Hf6Rh7Ga16 [Fm-3m] by DFT-r2SCAN => interband imaginary permittivity ε″ at 3 eV 15, interband imaginary permittivity ε″ at 5 eV 12
orthorhombic MgCu6Al6 [No. 71] by DFT-r2SCAN => interband imaginary permittivity ε″ at 3 eV 16, interband imaginary permittivity ε″ at 5 eV 5.6
orthorhombic PtZn2 [No. 62] by DFT-r2SCAN => interband imaginary permittivity ε″ at 3 eV 8.0, interband imaginary permittivity ε″ at 5 eV 8.3
tetragonal Y8GaGe5 [No. 82] by DFT-r2SCAN => interband imaginary permittivity ε″ at 3 eV 9.9, interband imaginary permittivity ε″ at 5 eV 8.3
SrMgInGe2 [I-4m2] by DFT-r2SCAN => interband imaginary permittivity ε″ at 3 eV 19, interband imaginary permittivity ε″ at 5 eV 5.6
LaIrSiN [P4/nmm] by DFT-r2SCAN => interband imaginary permittivity ε″ at 0.5 eV 0.18, interband imaginary permittivity ε″ at 0.75 eV 0.39, interband imaginary permittivity ε″ at 1 eV 0.30, interband imaginary permittivity ε″ at 1.25 eV 1.2, interband imaginary permittivity ε″ at 1.5 eV 6.1, interband imaginary permittivity ε″ at 2 eV 6.2
hexagonal Ta4GaC2As [No. 187] by DFT-r2SCAN => interband imaginary permittivity ε″ at 3 eV 18, interband imaginary permittivity ε″ at 5 eV 11
Mg2PtCu [I-4m2] by DFT-r2SCAN => interband imaginary permittivity ε″ at 3 eV 9.1, interband imaginary permittivity ε″ at 5 eV 5.9
orthorhombic La2RhPt7Ge [No. 38] by DFT-r2SCAN => interband imaginary permittivity ε″ at 0.5 eV 75, interband imaginary permittivity ε″ at 0.75 eV 52, interband imaginary permittivity ε″ at 1 eV 43, interband imaginary permittivity ε″ at 1.25 eV 43, interband imaginary permittivity ε″ at 1.5 eV 35, interband imaginary permittivity ε″ at 2 eV 23
hexagonal Mg2PdAl [No. 194] by DFT-r2SCAN => interband imaginary permittivity ε″ at 3 eV 15, interband imaginary permittivity ε″ at 5 eV 4.2
La8Au2Al [Imm2] by DFT-r2SCAN => interband imaginary permittivity ε″ at 0.5 eV 84, interband imaginary permittivity ε″ at 0.75 eV 56, interband imaginary permittivity ε″ at 1 eV 46, interband imaginary permittivity ε″ at 1.25 eV 40, interband imaginary permittivity ε″ at 1.5 eV 34, interband imaginary permittivity ε″ at 2 eV 23
tetragonal Zr4CrZn3 [No. 123] by DFT-r2SCAN => interband imaginary permittivity ε″ at 3 eV 18, interband imaginary permittivity ε″ at 5 eV 7.0